Computed values

Task: estimate the DFT-r2SCAN result for the Zn_i defect in rhombohedral LaAlO3 in R-3c.
Answer: nearest-neighbor Zn-O distance (charge state +2) 1.91 angstrom, nearest-neighbor Zn-O distance (charge state +1) 1.96 angstrom and nearest-neighbor Zn-O distance (charge state -1) 2.12 angstrom